Calculations on Ti(CH3CH(CH2)O)(CH3CH(CH3)O) adsorbed on Si/Ti-terminated C54-TiSi2(131) (axes a < b < c) with r²SCAN+rVV10//rev-vdW-DF2 (remark: the same calculation in rev-vdW-DF2 missed its lab check) yield a formation energy taking Ti(s), CH4(g), H2O(g) and H2(g) as the reference states of -0.24 eV.

With RPBE//rev-vdW-DF2, we obtain for Ru(tmm)(CO) adsorbed on Al-terminated RuAl(100) (tmm: trimethylenemethane) (remark: the same calculation in rev-vdW-DF2 missed its lab check) a formation energy taking Ru(s), CH4(g), H2O(g) and H2(g) as the reference states of 5.71 eV.

Calculations on AlCl3I adsorbate on Al3Ta(110), Al-terminated with rev-vdW-DF2 (remark: this method missed its lab check; some starts fell apart, so it may be short-lived) yield a formation energy taking Al(s), HCl(g), HI(g) and H2(g) as the reference states of -6.11 eV.

With optB88-vdW//rev-vdW-DF2, we obtain for CH3N(CH2)NH2 adsorbed on the Co(0001) surface (remark: the same calculation in rev-vdW-DF2 missed its lab check) a ΔE_form with CH4, NH3 and H2 gases as the energy reference of 2.49 eV.

With optB88-vdW//rev-vdW-DF2, we obtain for SiH2Cl adsorbate on Mo3Si(110), Si-terminated (remark: the same calculation in rev-vdW-DF2 missed its lab check) a ΔE_form with SiH4, HCl and H2 gases as the energy reference of -1.93 eV.

With HISS, we obtain for F at an interstitial site in a-InGaZnO4 (at a site where it rests at charge -1 as a fluoride ion, with F bonded to Zn at 2.11 Å, In at 2.25 Å, In at 2.26 Å, Fermi level at the conduction band minimum, against ½F2) (remark: a learned potential made the glass; not checked against measurements; one site in one model) a formation energy at charge -1 of -3.49 eV.

With DD-PBE0, we obtain for interstitial chlorine in amorphous indium gallium oxide (In:Ga = 2:1) (at a site where it rests at charge -1 as a chloride ion, with Cl bonded to In at 2.54 Å, In at 2.66 Å, In at 2.68 Å, Fermi level at the conduction band minimum, against ½Cl2) (remark: a learned potential made the glass; not checked against measurements; one site in one model) a formation energy at charge -1 of -0.73 eV.

With HISS, we obtain for an interstitial N2 molecule in amorphous In-Ga-Zn oxide (In:Ga:Zn = 2:3:1) (at a site beside a void where it rests at charge 0 as an N2 molecule, with N bonded to no metal, and N bonded to no metal, Fermi level at the conduction band minimum, against N2 gas) (remark: a learned potential made the glass; not checked against measurements; without dispersion; one site in one model) a formation energy at charge 0 of 0.17 eV.

Calculations on interstitial hydrogen near the interfaces of Si3N4 with the two polar faces of GaN (0.0 Å into the amorphous Si3N4 from interface 2, the N face, (000-1), of GaN against Si3N4, bonded to 1 N at charge +1, bonded to 1 N at charge -1, Fermi level at the VBM of GaN, against H2 molecules) with HSE06 hybrid DFT (remark: one site in one model; the defect moves or rebonds away from this site; not checked against measurements) yield a formation energy of the defect with charge q = +1 of -2.53 eV.

With r²SCAN+rVV10//rev-vdW-DF2, we obtain for CH3CH2CH2 adsorbate on CoSi2(111), Si-terminated (remark: the same calculation in rev-vdW-DF2 missed its lab check) a formation energy referenced to gas-phase CH4 and H2 of 1.39 eV.

With RPBE//rev-vdW-DF2, we obtain for Ni(CH2CHCH) adsorbed on Al/Ni-terminated NiAl(110) (remark: the same calculation in rev-vdW-DF2 missed its lab check) a formation energy E_f with respect to solid nickel and gaseous CH4 and H2 of 4.84 eV.

With HSE06 (relaxed in HSE06), we obtain for interstitial fluorine in amorphous indium zinc oxide (In:Zn = 1:2) (at a site where it rests at charge -1 as a fluoride ion, with F bonded to Zn at 2.02 Å, Zn at 2.13 Å, Zn at 2.48 Å, Fermi level at the conduction band minimum, against ½F2) (remark: a learned potential made the glass; not checked against measurements; one site in one model) a formation energy at charge -1 of -3.00 eV.

With rev-vdW-DF2, we obtain for CH3CCHC(CH2)O adsorbed on the (100) face of CoSi terminated by both cobalt and silicon and already bearing 15.4 silicon adatoms per square nanometer (1.17 nm² cell) (remark: this method missed its lab check on clean surfaces; the surface itself rearranges) a ΔE_form with CH4, H2O and H2 gases as the energy reference of 4.16 eV and a ΔΔE_ads vs. clean surface (positive = weaker binding) of -0.26 eV.

Calculations on SiH adsorbed on the Ir(111) surface with RPBE//rev-vdW-DF2 (remark: the same calculation in rev-vdW-DF2 missed its lab check) yield a formation energy referenced to gas-phase SiH4 and H2 of -1.68 eV.

Calculations on iPr-amd adsorbed on Cu(111) (iPr-amd: N,N'-diisopropylacetamidinate) with r²SCAN+rVV10//rev-vdW-DF2 (remark: the same calculation in rev-vdW-DF2 missed its lab check) yield a ΔE_form with CH4, NH3 and H2 gases as the energy reference of 6.56 eV.

With rev-vdW-DF2, we obtain for cyclo-[C(CH(CH3)2)CHCH2C(CH3)CHCH] on Ru(10-15) (remark: this method missed its lab check) a formation energy referenced to gas-phase CH4 and H2 of 5.57 eV.

With rev-vdW-DF2, we obtain for CCCHCCC adsorbed on the Mo(321) surface (remark: this method missed its lab check) a formation energy referenced to gas-phase CH4 and H2 of 5.87 eV.

With optB88-vdW//rev-vdW-DF2, we obtain for CHNH on Al-terminated θ-CuAl2(001) (remark: the same calculation in rev-vdW-DF2 missed its lab check) a ΔE_form with CH4, NH3 and H2 gases as the energy reference of 0.71 eV.

Calculations on CH3C(C)CH on Al-terminated γ-TiAl(110) with r²SCAN+rVV10//rev-vdW-DF2 (remark: the same calculation in rev-vdW-DF2 missed its lab check; the slab's lower magnetic state isn't used) yield a formation energy referenced to gas-phase CH4 and H2 of 4.18 eV.

Calculations on N on O's site in amorphous In-Ga-Zn oxide (In:Ga:Zn = 2:1:1) (at an O site originally bonded to Zn at 1.92 Å, Zn at 2.02 Å, In at 2.09 Å, In at 2.15 Å, Fermi level at the conduction band minimum, against ½N2 and ½O2) with HSE06 hybrid DFT (remark: a learned potential made the glass; not checked against measurements, and a related check on crystals missed; one site in one model) yield a formation energy at charge +1 of 5.41 eV and a formation energy at charge -1 of 3.71 eV.

With r2SCAN meta-GGA, we obtain for a peroxide O-O dimer (self-trapped holes, defect charge +2) in amorphous Ga-Zn-O (1:5 Ga:Zn) (on atoms within a few Å of an O site at the top of the valence band, originally bonded to Zn at 1.93 Å, Zn at 2.01 Å, Zn at 2.04 Å, Zn at 2.08 Å, Fermi level at the conduction band minimum, against the perfect film) (remark: a learned potential made the glass; not checked against measurements, and a related check on crystals missed; one site in one model; the holes would rather be in the valence band) a formation energy at charge +2 of 3.35 eV.

With optB88-vdW//rev-vdW-DF2, we obtain for Ru(Me-amd)(CO)2 adsorbed on Ru/Si-terminated CsCl-type RuSi(110) (Me-amd: N,N'-dimethylacetamidinate) (remark: the same calculation in rev-vdW-DF2 missed its lab check) an energy of formation from Ru(s), CH4(g), NH3(g), H2O(g) and H2(g) of 5.79 eV.

With r²SCAN+rVV10//rev-vdW-DF2, we obtain for CH2* on N/Ti-terminated TiN(100) (remark: the same calculation in rev-vdW-DF2 missed its lab check) a formation energy referenced to gas-phase CH4 and H2 of 1.99 eV.

With r²SCAN+rVV10//rev-vdW-DF2, we obtain for Ni(PF3) adsorbate on NiSi2(111), Si-terminated (remark: the same calculation in rev-vdW-DF2 missed its lab check) a formation energy taking Ni(s), HF(g), PH3(g) and H2(g) as the reference states of -3.32 eV.

With rev-vdW-DF2, we obtain for Rh(CH2CHCH2)* on Al/Rh-terminated RhAl(110) (remark: this method missed its lab check) a formation energy E_f with respect to solid rhodium and gaseous CH4 and H2 of 2.93 eV.

With rev-vdW-DF2, we obtain for NH2 surface species on an MoSi2(112) slab (tetragonal, Si-terminated) (remark: this method missed its lab check) a formation energy referenced to gas-phase NH3 and H2 of -1.00 eV.

Calculations on interstitial O in amorphous In-Zn oxide (In:Zn = 2:1) (at a site where it rests at charge 0 as a peroxide ion, with O bonded to In at 2.18 Å, In at 2.28 Å, In at 2.38 Å, In at 2.59 Å, and O bonded to In at 2.23 Å, In at 2.33 Å, In at 2.49 Å, Fermi level at the conduction band minimum, against ½O2) with DD-PBE0 (remark: a learned potential made the glass; not checked against measurements, and a related check on crystals missed; a single hole may be bound too weakly; one site in one model; a lower form of another sort isn't counted) yield a formation energy at charge -1 of 0.51 eV.

With HSE06 hybrid DFT, we obtain for a Ge vacancy near the interface of coherently strained Si0.75Ge0.25 on a Si(001) substrate (0.7 Å into the Si0.75Ge0.25 from interface 1, at a site bonded to 4 Si, Fermi level at the VBM of Si0.75Ge0.25, against Ge) (remark: one site in one model; a nearby site is lower; a lower state of another sort isn't counted; not checked against measurements) a formation energy of the defect with charge q = +2 of 4.26 eV, a formation energy of the defect with charge q = +1 of 4.08 eV and a formation energy of the defect with charge q = 0 of 3.91 eV.

With rev-vdW-DF2, we obtain for CH3NCH adsorbate on Al3Ti(110), Al-terminated (remark: this method missed its lab check) a ΔE_form with CH4, NH3 and H2 gases as the energy reference of 2.05 eV.

With DD-PBE0, we obtain for interstitial F in amorphous In-Ga-Zn oxide (In:Ga:Zn = 2:1:3) (at a site where it rests at charge -1 as a fluoride ion, with F bonded to Zn at 2.06 Å, In at 2.19 Å, Zn at 2.44 Å, In at 2.54 Å, Fermi level at the conduction band minimum, against ½F2) (remark: a learned potential made the glass; not checked against measurements; one site in one model) a formation energy at charge -1 of -3.28 eV.

With optB88-vdW//rev-vdW-DF2, we obtain for RhCp adsorbed on Rh(211) (remark: the same calculation in rev-vdW-DF2 missed its lab check) a formation energy E_f with respect to solid rhodium and gaseous CH4 and H2 of 3.82 eV.

Calculations on one F atom replacing one O atom in amorphous In-Ga-Zn oxide (In:Ga:Zn atomic ratio 3:2:1) (at an O site originally bonded to Ga at 1.88 Å, Zn at 2.15 Å, In at 2.17 Å, Ga at 2.25 Å, Fermi level at the conduction band minimum, against ½F2 and ½O2) with HISS (remark: a learned potential made the glass; not checked against measurements; one site in one model) yield a formation energy at charge +1 of -0.69 eV and a formation energy at charge -1 of -0.44 eV.